DFT results

| compound | symmetry | system | theory | density of states within about 0.4 eV of the Fermi level [states/eV per atom] |
|---|---|---|---|---|
| WMo2N3 | Cmc2_1 | 5 GPa | optB88-vdW | 0.466 |
| Ti3V2Ge3 | P6_3/mcm | - | LDA (VWN) | 0.762 |